First-principles data

## LiTi2O3 (space group P4/mmm)
DFT (r2SCAN) results
remark: the magnetic order is undecided
max. atomic moment: 0.30 μB
saturation magnetic polarisation Js: 0.03 T
magnitude of the spin polarization at the Fermi level: 36 %
lowest energy among non-FM spin configurations, referenced to FM: -4 meV per magnetic atom

## NiGe2O5 (space group R3)
r²SCAN+U results
max. atomic moment: 1.70 μB
saturation magnetic polarisation Js: 0.00 T
lowest energy among non-FM spin configurations, referenced to FM: -10.9 meV per magnetic atom

## Pa2Fe3Co (space group Cmcm)
DFT (r2SCAN) results
max. atomic moment: 2.64 μB
saturation magnetic polarisation Js: 0.00 T
magnitude of the spin polarization at the Fermi level: 0.00 %
lowest energy among non-FM spin configurations, referenced to FM: -34 meV per magnetic atom

## Rb8Ge4Sb4O3S13I4 (space group P1)
r²SCAN+rVV10 results
max. atomic moment: 0.23 μB
saturation magnetic polarisation Js: 0.00 T
lowest energy among non-FM spin configurations, referenced to FM: -2 meV per magnetic atom